First-principles data

A neutral yttrium vacancy in Y2PdGe2 (yttrium palladium germanide) [P4/mbm] (simulation box of 30 atoms) was studied in HSE06, where its DOS within ~0.4 eV of E_F equals 0.451 states/eV per atom.
Within PBEsol, a neutral indium interstitial in InGa3As2Sb2 [Pmm2] (simulation box of 32 atoms) is found to have a DOS within ~0.4 eV of E_F of 0.185 states/eV per atom.
A germanium atom occupying a gallium lattice site (12-fold site) in intermetallic La3Ga3Al8 [Immm] (site fraction 1/9) was studied in r²SCAN+SOC, where its DOS within ~0.4 eV of E_F equals 0.347 states/eV per atom.
Within HSE12s, Sn substituting for Ge in CoNiGe4 [Fmmm] (1 in 16) is found to have a DOS within ~0.4 eV of E_F of 0.261 states/eV per atom.
TaTi2SnSe8 [P3m1] was studied in MS-B86bl, where its DOS within ~0.4 eV of E_F equals 0.320 states/eV per atom.
Neutral antisite copper on the indium sublattice in intermetallic La3Rh2CuIn3 [P31m] (simulation box of 27 atoms) was studied in PBEsol, where its DOS within ~0.4 eV of E_F equals 0.666 states/eV per atom.
A germanium atom occupying a tin lattice site (next to 1 Pt and 1 Sn) in intermetallic Sr3PtSn3 [P-1] (site fraction 1/12) was studied in HSE06, where its DOS within ~0.4 eV of E_F equals 0.342 states/eV per atom.
A palladium atom occupying a copper lattice site (site 2 of 2) in intermetallic Cu3Al [I4/mmm] (x_Pd = 16.7%) was studied in r²SCAN+rVV10, where its DOS within ~0.4 eV of E_F equals 0.302 states/eV per atom.
Within optPBE-vdW, Ti substituting for Nb (6-fold site) in Nb3Si2 [P4/mbm] (1 in 18) is found to have a DOS within ~0.4 eV of E_F of 0.587 states/eV per atom.
A neutral platinum vacancy (site 4 of 5) in Y2Pt8P (yttrium platinum phosphide) [Cm] (simulation box of 33 atoms) was studied in r²SCAN+SOC, where its DOS within ~0.4 eV of E_F equals 0.461 states/eV per atom.
A neutral C-on-N antisite (next to 6 Hf) in Hf3Zr2CN4 [C2/m] (30-atom cell) was studied in PBEsol, where its DOS within ~0.4 eV of E_F equals 0.259 states/eV per atom.
Within PBEsol, a titanium atom occupying a tungsten lattice site in intermetallic WRh3 [P6_3/mmc] (site fraction 1/6) is found to have a DOS within ~0.4 eV of E_F of 0.660 states/eV per atom.
A neutral boron vacancy (site 2 of 5) in InB5P3As3 [Cm] (simulation box of 36 atoms) was studied in v2-sregTM, where its DOS within ~0.4 eV of E_F equals 0.095 states/eV per atom.
Within PBEsol, Hf substituting for Sc in ScNi2 [Fd-3m] (1 in 8) (remark: doubtful: the average over energy may be far from the value at the Fermi level itself, and can even change the other way) is found to have a DOS within ~0.4 eV of E_F of 0.777 states/eV per atom.
Within LDA, neutral antisite barium on the calcium sublattice (next to 4 Ba, 6 Ca and 2 Sr) in intermetallic Ba3Sr3Ca8 [P-1] (simulation box of 28 atoms) is found to have a DOS within ~0.4 eV of E_F of 1.401 states/eV per atom.
Zr6Ni2Si5Ge [P1] (dopants close together) was studied in r²SCAN, where its DOS within ~0.4 eV of E_F equals 0.461 states/eV per atom.
Within HSE06, Pd3Bi3Sb (palladium bismuth antimonide) [R-3] is found to have a DOS within ~0.4 eV of E_F of 0.393 states/eV per atom.
Within SCAN, a hafnium atom occupying an iridium lattice site in Ca5Ir3O12 (calcium iridium oxide) [P-62m] (site fraction 1/6) is found to have a DOS within ~0.4 eV of E_F of 0.524 states/eV per atom.
Within PBEsol, a neutral hydrogen interstitial defect in SrNiSi2 (strontium nickel silicide) [R3m] (simulation box of 32 atoms) is found to have a DOS within ~0.4 eV of E_F of 0.322 states/eV per atom.
Within r²SCAN, In substituting for Zn in YRu2Zn2C [P4/mmm] (25% In) is found to have a DOS within ~0.4 eV of E_F of 0.379 states/eV per atom.
A neutral platinum vacancy (next to 4 Pd and 8 Pt) in intermetallic Pt6PdSn [P4/mmm] (simulation box of 32 atoms) was studied in PBEsol, where its DOS within ~0.4 eV of E_F equals 1.037 states/eV per atom.
Within r²SCAN, Ba3TaNbTiO9 [P3m1] is found to have a DOS within ~0.4 eV of E_F of 0.246 states/eV per atom and a mixing enthalpy with respect to P-3m1 Ba3Ta2TiO9 and P-3m1 Ba3Nb2TiO9 of -3.437 meV/atom.
Within r²SCAN+D3(BJ)-ATM, intermetallic Sr5Pd2Sn [Fmmm] is found to have a DOS within ~0.4 eV of E_F of 0.563 states/eV per atom.
Within HSE06, a lutetium atom occupying a chromium lattice site in AlB2-type CrB2 (site fraction 1/8) is found to have a DOS within ~0.4 eV of E_F of 0.177 states/eV per atom, a DOS spin polarization near E_F of 10.98 %, a cell spin magnetic moment of 15.92 μB and a largest on-site spin moment of 2.558 μB.
Neutral antisite arsenic on the iron sublattice in Sr3Cu2Fe2As4 (strontium copper iron arsenide) [P-3m1] (simulation box of 33 atoms) was studied in HSE06, where its DOS within ~0.4 eV of E_F equals 0.132 states/eV per atom, its DOS spin polarization near E_F equals -30.19 %, its cell spin magnetic moment equals 18.66 μB and its largest on-site spin moment equals 3.547 μB.
A neutral Pt vacancy (site 1 of 5) in NbMoPt14 [P4/mmm] (32-atom cell) was studied in EV93, where its DOS within ~0.4 eV of E_F equals 0.970 states/eV per atom.
Within OFR2, a niobium atom occupying a tantalum lattice site in TaWS2Te2 [P-6m2] (x_Nb = 11.1%) (remark: doubtful: the cells may differ in a second way, such as a distortion that only some of them made, so their differences needn't come from the stated change) is found to have a DOS within ~0.4 eV of E_F of 0.608 states/eV per atom.
A germanium atom occupying a silicon lattice site (site 1 of 4) in TiNi3Si8 (titanium nickel silicide) [R-3m] (x_Ge = 4.17%) was studied in vdW-DF2, where its DOS within ~0.4 eV of E_F equals 0.457 states/eV per atom.
Sr2ZrTaO6 (strontium zirconium tantalum oxide) [P-1] was studied in HSE06, where its DOS within ~0.4 eV of E_F equals 0.203 states/eV per atom.
A lutetium atom occupying an yttrium lattice site in intermetallic MgYAu4Zn2 [R-3m] (site fraction 1/4) was studied in r²SCAN, where its DOS within ~0.4 eV of E_F equals 0.345 states/eV per atom.
Within PBEsol, neutral antisite scandium on the platinum sublattice in intermetallic Sc4Pt2PdAg [R-3m] (simulation box of 32 atoms) is found to have a DOS within ~0.4 eV of E_F of 0.853 states/eV per atom.
An antimony atom occupying a tellurium lattice site (site 3 of 4) in TiMo3Te8 (titanium molybdenum telluride) [Pmm2] (site fraction 1/16) was studied in HSE06, where its DOS within ~0.4 eV of E_F equals 0.274 states/eV per atom.